Computed values

With DFT (PBEsol), we obtain for tetragonal As4 Nb2 Si4 Ta1 W1 in I4mm a volume of 16 Å³ per atom.

With MACE-MPA-0 (machine-learned potential), we obtain for orthorhombic Ni1 Rh1 V2 in Cmcm a volume of 13 Å³ per atom.

With DFT (PBEsol), we obtain for rhombohedral Rb1 S2 V1 in R-3m a volume of 21 Å³ per atom.

With EAM (force field), we obtain for orthorhombic Ta1 Ti1 in Pmmn a volume of 18 Å³ per atom.

Calculations on trigonal Hf1 P4 Zr3 in P3m1 with DFT (r2SCAN) yield a volume of 18 Å³ per atom.

Calculations on KRb3Li4Te4 in I4mm (-0.5% biaxial strain in the (001) plane) with PET-MAD-S 1.6+D3(BJ) (machine-learned potential) yield a volume of 31 Å³ per atom.

Calculations on tetragonal Al1 Fe1 Pb1 in I4mm with WC yield a volume of 18 Å³ per atom.

With PET-OMAD-S+D3(BJ) (machine-learned potential), we obtain for bcc Ar in Im-3m (at 2 GPa) a volume of 28 Å³ per atom.

Calculations on tetragonal Ga1 In7 Sb8 in P-4m2 (-0.8% uniaxial deformation along [110]) with DFT (r2SCAN) yield a volume of 34 Å³ per atom.

Calculations on tetragonal Fr1 Hg1 Li1 Se2 in I-4m2 with hybrid DFT (HSE06) yield a volume of 30 Å³ per atom.

Calculations on monoclinic Mo2 S12 Y5 in C2/m with DFT (r2SCAN) yield a volume of 23 Å³ per atom.

With PET-MAD-S 1.6 (machine-learned potential), we obtain for Sc2In2P3F3 in C2 (-3% uniaxial strain along [010]) a volume of 20 Å³ per atom.